Computed values

crystal; symmetry; method; magnetic moment [μB/atom]
HfZrFe4; P-3m1; r2SCAN meta-GGA; 1.23